First-principles data

| Compound | Space group | System | Method | Electronic density of states near the Fermi level (within about 0.2 eV) [states/eV per atom] |
|---|---|---|---|---|
| TaMoSe4 | P-6m2 | - | PBEsol | 0.447 |
| Ga2B3N4As | R3m | +2.4% equibiaxial strain in (0001), other strain components zero | PBE | 0.122 |